crystal	space group	case	functional	remark	result
TaS2	-	sheet	r²SCAN	without LO-TO splitting	highest-frequency Γ mode without LO–TO splitting 374 1/cm
ReSnS2Se2	P-3m1	-	vdW-DF	-	density of states within about 0.2 eV of the Fermi energy 0.524 states/eV per atom; spin polarisation in the vicinity of the Fermi level 58.52 %; maximum atom-resolved spin moment 0.886 μ_B
CoCu	Amm2	-	MEAM (force field)	without LO-TO splitting	highest-frequency Γ mode without LO–TO splitting 255 1/cm
BaSn	P63/mmc	on the lattice of BaBi	HSE	-	calculated electronic band gap 0.00 eV
MoN12WZr6	Cm	+0.5% uniaxial strain along [010]	r²SCAN	-	calculated smallest valence-to-conduction band gap at the same k-point 2.129 eV
PbS4SnZn2	Pmmm	-	PET-OMat-S (machine-learned potential)	-	formation energy per atom -0.34 eV per atom
BiCs4O5Sb	Cm	-	mBJ	-	median energy of optical transitions 8.626 eV
Ag5MgSr	I-4m2	-1% biaxial strain in the (001) plane	r²SCAN	-	V/N 20.4 A^3/atom